Computed values

Sr4PbO5 (I4)
functional: PBEsol
cell volume per atom: 17.0 A^3/atom

Fe2Y3B2N3 (I4/mmm), in the ferromagnetic phase
functional: r2SCAN
cell volume per atom: 12.2 A^3/atom

GeIBr2 (C2/m), P = 2 GPa
functional: MGGAC
CBM effective mass: 0.85 m₀

Mo2InCsO8 (P-3m1), -1.2% uniaxial deformation along [11-20]
functional: MACE-MPA-0 (machine-learned potential)
strain-induced change in total energy: -0.411 meV/atom
tension-positive uniaxial stress: -0.391 GPa

Ga2AuAgSe4 (Fmm2)
functional: r2SCAN
calculated density: 6.394 g/cc
avg. NN distance rNN: 2.488 Å

potassium aluminate (Pbca)
functional: r2SCAN
CBM effective mass: 0.43 m₀

AlTiS3 (Pnma)
functional: SOGGA
remark: doubtful: it includes the strain energy of another functional's geometry
formation energy: -1.09 eV per atom

Ni3PdB2 (Fmm2), -2% uniaxial deformation along [100]
functional: MACE-MPA-0 (machine-learned potential)
strain-induced change in total energy: 2.853 meV/atom
tension-positive uniaxial stress: -4.636 GPa

Ni2CoSn (F-43m)
functional: AM05
density of states within about 0.2 eV of the Fermi energy: 1.537 states/eV per atom
mean magnitude of the group velocity on the Fermi surface: 1.843 10⁵ m/s
electron spin polarization in an energy window around EF: -53.26 %
maximum site-projected spin moment: 0.774 Bohr magnetons

V2SnHf2Se10 (P-3m1)
functional: r2SCAN
density of states within about 0.4 eV of the Fermi energy: 0.338 states/eV per atom
electron spin polarization in an energy window around EF: 72.72 %
maximum site-projected spin moment: 1.504 Bohr magnetons

C2H6Cd (P21/c), +4.5% shear strain between [010] and [100]
functional: r2SCAN+D3(BJ)
remark: doubtful
harmonic mean of the directional hole effective masses: 1.358 m₀

ordered Cd0.6Zn0.4Te (R3m)
functional: r2SCAN
cell volume per atom: 32.5 A^3/atom